Calculated properties

[r2SCAN+rVV10] MoS2Te2Ti in P-6m2, biaxially strained by +2.25% in the (0001) plane: net magnetization = 0.0 μB per atom
[PBEsol] NaLiRaSnSe4 in I-4, -0.8% biaxial strain in the (001) plane: onset energy of strong light absorption (abs. coeff. 10/μm) = 2.474 eV, reflectance R at λ = 589 nm = 26.50 %, refractive index at a wavelength of 589 nm = 3.118, extinction coefficient κ (λ = 589 nm) = 0.102, refractive index at a wavelength of 193 nm = 1.716, extinction coefficient κ (λ = 193 nm) = 2.039
[PBEsol] Au2Ca3Sb4Zn2 in P-3m1, biaxially strained by -2.4% in the (0001) plane: near-Fermi-level density of states (DOS, window half-width ≈ 0.4 eV) = 0.170 states/eV per atom, strain energy = 13.98 meV/atom, average of the two in-plane principal stresses (tension taken as positive) = -3.720 GPa
[r2SCAN] Ge2Pt7V in I4/mmm (remark: doubtful): formation enthalpy = -0.5 eV atom⁻¹
[r2SCAN] Co8NbTaW2 in P3m1, -1.5% uniaxial strain parallel to [1-100]: near-Fermi-level density of states (DOS, window half-width ≈ 0.4 eV) = 1.384 states/eV per atom, strain energy = 3.537 meV/atom, stress along the uniaxial loading direction (positive for tension) = -6.301 GPa
[PBEsol] KHBr2 in I4/mcm: lowest zone-centre optic mode frequency (negative when imaginary) = 37.42 1/cm, average electronic part of the relative permittivity = 2.991, direction-averaged n(0) = 1.730, refractive index difference ne − no = -0.205
[PBEsol] Al2S3 in Pna21: median ħω of optical transitions = 6.012 eV
[GW (G0W0@HSE06)] AlGeLiO6Si in P2, biaxially strained by -0.5% in the (010) plane: calculated Eg^dir = 8.181 eV
[HSE06] Au6In5 in C2/m, -1.5% uniaxial strain parallel to [100]: volume = 21 A^3/atom
[PET-OMat-S (machine-learned potential)] Cu2MnPt in P4/mmm (remark: without LO-TO splitting): top zone-centre optical mode = 232 1/cm
[PET-OMat-S (machine-learned potential)] LuRuZn4 in F-43m: formation enthalpy = -0.3 eV atom⁻¹
[HSE06] rock-salt GaTe in Fm-3m, -0.75% uniaxial strain along [001]: calculated E_gap = 0.0 eV; vs measured: unstrained GaTe (phase not stated): band gap 1.8 eV (single crystal, 77 K, from n = 1, 2 exciton lines, exciton absorption series)